Computed values

When gaseous YCl2(SMe) (name: dichloro(methanethiolato)yttrium) is calculated with ωB97M-V//ωB97X-D3(BJ), the S 3p AO contribution to the ionized MO (vertical ionization) is 82 %, the Y 4d AO contribution to the ionized MO (vertical ionization) is 8 %, the H 1s AO contribution to the ionized MO (vertical ionization) is 5 % and the RMS radius of the orbital vacated by vertical ionization is 1.5 Å.
We ran ωB97M-V//ωB97X-D3(BJ) on gaseous ZnH(SMe) (name: hydrido(methanethiolato)zinc) and found that its S 3p AO contribution to the ionized MO (vertical ionization) is 92 %, its H 1s AO contribution to the ionized MO (vertical ionization) is 5 % and its RMS radius of the orbital vacated by vertical ionization is 1.4 Å.